Compound  Space group  Theory  Result
cesium calcium protactinium telluride (Cs₃Ca₂PaTe₆)  No. 12  r²SCAN+rVV10  hole mass (at 3° from the normal to the bc plane) 1.9 m_e; hole mass (along b) 2.0 m_e; hole mass (at 3° from c) 3.6 m_e
Fe3O2(PO4)2  P21/c  r²SCAN+U  hole mass (at 13° from c) 5.6 m_e; hole mass (at 13° from the normal to the bc plane) 10 m_e; hole mass (along b) 20 m_e
FrScC₂O₆  No. 15  DFT (r2SCAN)  hole mass (along b) 3.0 m_e; hole mass (along a) 3.3 m_e
potassium dysprosium protactinium sulfide (K₂Dy₂PaS₆)  No. 12  r²SCAN+rVV10  hole mass (at 4° from a) 26 m_e; hole mass (along b) 44 m_e
NdPaO4  R-3m  DFT (r2SCAN)  hole mass (in the ab plane) 2.2 m_e; hole mass (along c) 1.4 m_e
lithium silver magnesium chloride (Li₂Ag₂MgCl₆)  No. 12  DFT (r2SCAN)  hole mass (at 12° from c) 1.3 m_e; hole mass (along b) 4.5 m_e; hole mass (at 12° from the normal to the bc plane) 5.2 m_e
CsScV2O7  C2  DFT (r2SCAN)  hole mass (along b) 2.4 m_e; hole mass (at 2° from [101]) 7.7 m_e; hole mass (at 18° from [10−1]) 11 m_e
CoPTe  No. 29  DFT (r2SCAN)  hole mass (along b) 0.29 m_e; hole mass (along a) 0.39 m_e; hole mass (along c) 0.78 m_e
thallium gallium protactinium chloride (Tl₂GaPaCl₈)  No. 10  r²SCAN+rVV10  hole mass (along b) 1.6 m_e; hole mass (at 9° from [101]) 2.2 m_e; hole mass (at 21° from [10−1]) 17 m_e
silver copper titanium selenide (AgCuTiSe₃)  No. 11  DFT (r2SCAN)  hole mass (along b) 0.18 m_e; hole mass (at 5° from a) 0.90 m_e; hole mass (at 5° from the normal to the ab plane) 4.5 m_e
RbPaPuO6  Imma  DFT (r2SCAN)  hole mass (along a) 9.3 m_e; hole mass (along c) 20 m_e; hole mass (along b) 38 m_e
YBiHgO4  C2/m  DFT (r2SCAN)  hole mass (at 9° from c) 0.87 m_e; hole mass (at 9° from the normal to the bc plane) 1.9 m_e; hole mass (along b) 3.9 m_e